Formula; Symmetry; System; Method; Remark; Result
Ge2 Se3 Sn2 Te1; #6; -; GW (G0W0@PBE); -; calculated VBM–CBM gap 0.66 eV
δ-niobium dihydride; -; neutral H vacancy, 24-atom host supercell, Nb-rich regime; LDA; doubtful: it includes the strain energy of another functional's geometry; ΔEf 0.18 eV
Pt2 S4 Se2 Zr1; -; atomically thin sheet; r²SCAN; -; "average nearest-neighbor distance 2.435 Å; thickness between the outermost atoms 2.911 Å; lattice parameter along the a axis 6.172 Å; b-axis lattice constant 10.66 Å; mean interatomic distance between zirconium and its 6 nearest neighbouring atoms 2.626 Å; mean interatomic distance between platinum and its 6 nearest neighbouring atoms 2.446 Å"
Cs2 Pt3 S2 Se2; #42; -; PBE0@PBE; -; calculated Eg^dir 3.235 eV
AlGaP2; Cm; -; GGA-PBEsol; -; ΔEf -0.29 eV/atom
B1 Rh3 Sc1; #221; Ti at the Sc position, 25% Ti doping; GGA-PBE; -; "lattice parameter along the a axis 4.106 Å; average bond length at the dopant site (12 nearest neighbors) 2.855 Å; per-atom volume change ΔV/V0 -0.924 %"
TiSi; -; (010) film, about 8 Å thick; GGA-PBE; -; "lattice parameter along the a axis 3.644 Å; b-axis lattice constant 3.802 Å; average nearest-neighbor distance 2.634 Å; thickness between the outermost atoms 6.283 Å"
ordered InSb0.25P0.75; #215; N at the P position, 1/12 substitution; LDA; doubtful: the k-points may have missed a band edge, or a crossing of bands; calculated energy separation between the highest filled and lowest empty states 0.027 eV
ordered GeTe0.25Se0.75; -; atomically thin sheet; GGA-PBE; doubtful; electron band mass 0.26 m_0
AlBN2; Pmc21; (010) surface, 10.1 Å film; HSE06; -; calculated Eg^dir 3.379 eV
AlTaO4 (aluminum orthotantalate); #13; (001) facet, 7.3 Å thick film; LDA; doubtful: it includes the strain energy of another functional's geometry; surface energy γ 1.93 J/m²
Nb1 S2 Se2 Sn1; #156; Bi at the S position (next to 3 Nb), 1/8 substitution; PET-MAD-S 1.6 (machine-learned potential); doubtful: it includes the strain energy of another functional's geometry; energy of substitution 2.41 eV